ordered GaSb0.25As0.75 in P-43m by r2SCAN+rVV10 -> K0 69 GPa
Sc2OsGa in Fm-3m by r2SCAN meta-GGA -> magnetic moment 0.00 μ_B/atom
GaGeO2(AsO4) in C2 by r2SCAN+rVV10 -> density 4.03 g/cc, energy above the convex hull of competing phases 121 meV per atom, cohesive energy Ec 4.68 eV per atom
BaSrGeO4 in P212121 by r2SCAN meta-GGA -> E_form -2.74 eV per atom
FeGa(AsO4)2 in P3221 by r2SCAN+U (remark: the magnetic order is undecided) -> magnetic moment 0.14 μ_B/atom
Pd7PtIn2Al2 in Pm, (210) face by RPBE (remark: on the Pd3PtAl2 side of (210), C next to Pt, O to Al and Pd) -> Ea(CO2(g) dissociative adsorption, RPBE) 0.80 eV, RPBE transition-state energy for CO2 dissociation 0.80 eV
W2P in P21/m, (110) surface by r2SCAN meta-GGA -> surface formation energy 2.19 J/m2
Nb2AuC in R-3m by r2SCAN meta-GGA -> magnetic moment 0.00 μ_B/atom
Pb5O8 in C2/m by r2SCANh -> magnetic moment 0.00 μ_B/atom
Y2Tc3Ir in P63/mmc by DFT (PBEsol) -> E_form -0.38 eV per atom
Cu3AuO4 in P-6m2 by r2SCAN meta-GGA -> atomic volume 11.2 A^3/atom
La2Pd in Pnma by r2SCAN meta-GGA -> G 13 GPa, Young's modulus (Y) 35 GPa
RhIrB2 in P-6m2 by r2SCAN meta-GGA -> density 12.77 g/cc, energy above the convex hull of competing phases 5 meV per atom, cohesive energy Ec 6.55 eV per atom, Fermi-level density of states 0.13 per eV per atom
AgSc23Se24S24 in P1 by r2SCAN meta-GGA -> theoretical bandgap energy 0.10 eV
LiMgCuAl in Cm by r2SCAN meta-GGA -> density 3.22 g/cc, energy above the convex hull of competing phases 58 meV per atom, cohesive energy Ec 2.84 eV per atom, Fermi-level density of states 0.28 per eV per atom
L21 Ru2TiGe, (100) face by r2SCAN meta-GGA -> surface formation energy 2.85 J/m2
LaLu(BO3)2 in P-1 by an estimate of Ce³⁺'s light (r2SCAN+U ΔSCF and a learned potential's force constants) -> estimated Ce³⁺ Stokes shift 0.50 eV, estimated FWHM of each of the two Ce³⁺ emission bands at 300 K 277 meV
Rb2PdTe2 in Immm by r2SCAN meta-GGA -> high-frequency dielectric constant ε∞ (r2SCAN) 6.66
ScIr6Cu in Fm-3m by r2SCAN meta-GGA -> E_form -0.18 eV per atom
PdCu3Sb in P4/nmm by r2SCAN meta-GGA -> magnetic moment 0.00 μ_B/atom
Co15Pt5Cu7Ge in P-3m1 by r2SCAN meta-GGA (remark: the magnetic order is undecided) -> largest atom-resolved magnetic moment 2.05 μB, saturation magnetic polarisation Js 1.04 T, magnitude of the spin polarisation P at the Fermi energy 36 %, lowest energy among non-FM spin configurations, referenced to FM 0.0 meV per magnetic atom
SnSbSe2S2 in P-3m1 by r2SCAN+rVV10 -> atomic volume 24.9 A^3/atom
Rb2AlO(BO3) in P-6 by r2SCAN meta-GGA -> magnetic moment 0.00 μ_B/atom
MnNb17O18 in Pmmm by r2SCAN meta-GGA -> E_form -2.19 eV per atom